Q: What does r2SCAN+U give for MnTi(BO3)2 (R-3)?
A: The max. phonon frequency is 1372 cm-1, the zone-center wavenumber νLO of the highest longitudinal mode is 1372 cm-1, the DOS-weighted average phonon frequency ωav is 532 cm-1, the Debye temperature from the mean phonon frequency is 1021 K, the max. phononic bandgap width is 241 cm-1 and the E_ZPE is 98.9 meV atom⁻¹.

Task: estimate the r2SCAN meta-GGA result for L10-ordered MnGa.
Answer: max. phonon frequency 258 cm-1, DOS-weighted average phonon frequency ωav 169 cm-1, Debye temperature from the mean phonon frequency 324 K, max. phononic bandgap width 0 cm-1, E_ZPE 31.4 meV atom⁻¹ and specific heat capacity at constant volume cV (T = 298 K) 0.377 J/(g K)

Task: estimate the r2SCAN+U result for MnPtGeO6 (#163) (remark: may be too low, without LO-TO splitting).
Answer: max. phonon frequency 693 cm-1

Q: What does r2SCAN meta-GGA give for RbGaH2 (rubidium gallium hydride) (#62)?
A: The max. phonon frequency is 1599 cm-1, the zone-center wavenumber νLO of the highest longitudinal mode is 1599 cm-1, the DOS-weighted average phonon frequency ωav is 513 cm-1, the Debye temperature from the mean phonon frequency is 984 K, the max. phononic bandgap width is 632 cm-1 and the E_ZPE is 95.4 meV atom⁻¹.

Q: What does r2SCAN+U give for K4Fe2O5 (potassium iron oxide) (#14)?
A: The max. phonon frequency is 711 cm-1, the zone-center wavenumber νLO of the highest longitudinal mode is 711 cm-1, the DOS-weighted average phonon frequency ωav is 266 cm-1, the Debye temperature from the mean phonon frequency is 509 K, the max. phononic bandgap width is 133 cm-1 and the E_ZPE is 49.4 meV atom⁻¹.

Task: estimate the r2SCAN+U result for Nd2CoPtO6 (neodymium cobalt platinum oxide) (#14).
Answer: max. phonon frequency 642 cm-1, zone-center wavenumber νLO of the highest longitudinal mode 633 cm-1, DOS-weighted average phonon frequency ωav 319 cm-1, Debye temperature from the mean phonon frequency 612 K, max. phononic bandgap width 13 cm-1 and E_ZPE 59.4 meV atom⁻¹

Q: What does r2SCAN meta-GGA give for RbO2H2F (P-421m)?
A: The max. phonon frequency is 3162 cm-1, the DOS-weighted average phonon frequency ωav is 760 cm-1, the Debye temperature from the mean phonon frequency is 1458 K, the max. phononic bandgap width is 1302 cm-1, the E_ZPE is 141.4 meV atom⁻¹ and the specific heat capacity at constant volume cV (T = 298 K) is 0.665 J/(g K).

Q: What does r2SCAN meta-GGA give for Li2MgGeO4 (lithium magnesium germanate) (#31)?
A: The max. phonon frequency is 829 cm-1, the zone-center wavenumber νLO of the highest longitudinal mode is 829 cm-1, the DOS-weighted average phonon frequency ωav is 425 cm-1, the Debye temperature from the mean phonon frequency is 816 K, the max. phononic bandgap width is 77 cm-1 and the E_ZPE is 79.1 meV atom⁻¹.

Task: estimate the r2SCAN meta-GGA result for MgBe2S3 (Cc).
Answer: max. phonon frequency 621 cm-1, zone-center wavenumber νLO of the highest longitudinal mode 621 cm-1, DOS-weighted average phonon frequency ωav 340 cm-1, Debye temperature from the mean phonon frequency 653 K, max. phononic bandgap width 23 cm-1 and E_ZPE 63.3 meV atom⁻¹

Task: estimate the r2SCAN meta-GGA result for ZnAu2O4 (zinc gold oxide) (#141).
Answer: max. phonon frequency 716 cm-1, DOS-weighted average phonon frequency ωav 335 cm-1, Debye temperature from the mean phonon frequency 643 K, max. phononic bandgap width 225 cm-1, E_ZPE 62.4 meV atom⁻¹ and specific heat capacity at constant volume cV (T = 298 K) 0.258 J/(g K)

Q: What does r2SCAN+U give for SrNiPuO6 (strontium nickel plutonium oxide) (#15)?
A: The max. phonon frequency is 697 cm-1, the DOS-weighted average phonon frequency ωav is 328 cm-1, the Debye temperature from the mean phonon frequency is 630 K, the max. phononic bandgap width is 7 cm-1, the E_ZPE is 61.1 meV atom⁻¹ and the specific heat capacity at constant volume cV (T = 298 K) is 0.365 J/(g K).

Q: What does r2SCAN meta-GGA give for Dy2TiO5 (dysprosium titanium oxide) (#62)?
A: The max. phonon frequency is 885 cm-1, the zone-center wavenumber νLO of the highest longitudinal mode is 885 cm-1, the DOS-weighted average phonon frequency ωav is 351 cm-1, the Debye temperature from the mean phonon frequency is 674 K, the max. phononic bandgap width is 54 cm-1 and the E_ZPE is 65.3 meV atom⁻¹.